{"formula": "SiO2(101) (α-cristobalite, single SiOH: 4.9 nm⁻²)", "case": "C atom (in C10H10LaO3; bonded to H and 2 C; C-C 1.38 to 1.49 Å) of the adsorbed product of the step O-La(C5H5)2* + O3 → O-La(C5H5)(C5H5O3)* (earlier: LaCp3 binds at O-H and loses Cp as CpH), coverage 0.61 per nm²", "xc": "HSE06 ΔSCF on r²SCAN+rVV10 geometries", "remark": "not checked against measurements; the product may have lower forms; less sure, as electrons probably drifted into a level that the hole pulls down", "core-level C 1s binding-energy shift (relative to C bonded to H, 2 C and La in gaseous LaCp3) [eV]": -1.03}
{"formula": "HfO2(001) (monoclinic, clean surface)", "case": "C atom (bonded to 3 H and C; one of 4 alike) of intact adsorbed Si(OEt)4, coverage 0.95 per nm²", "xc": "HSE06 ΔSCF on r²SCAN+rVV10 geometries", "remark": "not checked against measurements; the surface is metastable, as it has a lower form; partly dissociated, with a bond stretched by over 18%; at best metastable, as a reacted form is lower", "C 1s CLS referenced to C bonded to 3 H and C in the free Si(OEt)4 molecule [eV]": 0.00}
{"formula": "clean Ta(110) surface", "case": "C atom (in C2H4; bonded to 2 H and C, and to 2 Ta of the surface; one of 2 alike) of the adsorbed product of the step Et* → CH2=CH2* + H* (earlier: Et is adsorbed alone), coverage 0.81 per nm²", "xc": "PBEsol ΔSCF on r²SCAN+rVV10 geometries", "remark": "not checked against measurements; the product may have lower forms", "vacuum-referenced C 1s binding-energy shift (work function of the adsorbate-free surface added) vs. gas-phase C2H6 (C bonded to 3 H and C) [eV]": -1.64}
{"formula": "clean Cu(100) surface", "case": "C atom (bonded to H, 2 C and Ru; one of 4 alike) of intact adsorbed Ru(EtCp)2, coverage 0.99 per nm²", "xc": "r²SCAN ΔSCF on r²SCAN+rVV10 geometries", "remark": "not checked against measurements; partly dissociated, with a bond stretched by over 18%; a charge-transfer final state, so the main line may lie higher", "core-level C 1s binding-energy shift (relative to C bonded to H, 2 C and Ru in gaseous Ru(EtCp)2, a mean over 4 such atoms, after adding the adsorbate-free surface's work function) [eV]": -0.36, "final-state (screening) part of the C 1s shift (relative to C bonded to H, 2 C and Ru in gaseous Ru(EtCp)2, a mean over 4 such atoms, after adding the adsorbate-free surface's work function) [eV]": -2.12}
{"formula": "hydroxylated monoclinic ZrO2(-111), with 2.3 terminal OH, 2.3 bridging OH and 2.3 H2O per nm²", "case": "C atom (in C9H24HfN3; bonded to 3 H and C; one of 3 alike) of the adsorbed product of the step O-H* + Hf(NEtMe)4 → O-Hf(NEtMe)3* + HNEtMe, coverage 0.75 per nm²", "xc": "HSE06 ΔSCF on r²SCAN+rVV10 geometries", "remark": "not checked against measurements; the product may have lower forms", "C 1s BE shift referenced to C attached to 3 H and one C in TEMAHf vapor [eV]": -0.59}
{"formula": "clean Rh(111) surface", "case": "C atom (bonded to 2 H and 2 C) of intact adsorbed CpH, coverage 1.01 per nm²", "xc": "RPBE ΔSCF on r²SCAN+rVV10 geometries", "remark": "not checked against measurements", "core-level C 1s binding-energy shift (relative to C bonded to 2 H and 2 C in gaseous CpH, after adding the adsorbate-free surface's work function) [eV]": -1.71}
{"formula": "clean Mo(110) surface", "case": "C atom (in C10H9Ni; bonded to H and 2 C, and to 3 Mo of the surface) of reacted NiCp2 (split into C10H9Ni (on Mo) and H (on Mo)), coverage 0.89 per nm²", "xc": "PBEsol ΔSCF on r²SCAN+rVV10 geometries", "remark": "not checked against measurements; other products may be lower", "work-function-corrected C 1s binding energy shift vs. C with 4 bonded H neighbours in CH4 vapour (Φ of the adsorbate-free surface added) [eV]": -1.46}
{"formula": "bare β-Ga2O3(010)", "case": "C atom (bonded to 3 H and Si; C-Si 1.85 Å) of intact adsorbed SiMe2(NMe2)2, coverage 0.73 per nm²", "xc": "PBEsol ΔSCF on r²SCAN+rVV10 geometries", "remark": "not checked against measurements; the surface is metastable, as it has a lower form; at best metastable, as a reacted form is lower", "C 1s BE shift referenced to C attached to 3 H and one Si in BDMADMS vapor [eV]": 0.86}